Calculated properties

Calculations on the Hf2PSe(11-20) surface (R3m, #160) (slab thickness = 7.2 Å) with DFT-LDA yield a work function of 4.19 eV.
With SCAN+rVV10, we obtain for the ZrIrSi(100) surface (Pnma, #62) (slab thickness = 6.5 Å) a work function of 4.77 eV.
Calculations on the MgLa2(110) surface (P4/mmm, #123) (slab thickness = 7.9 Å) with r2SCAN meta-GGA yield a work function of 3.09 eV.
With r2SCAN+SOC, we obtain for the Ti3Nb3Ge2Si(10-10) surface (P-62m, #189) (slab thickness = 11.8 Å) a work function of 4.05 eV.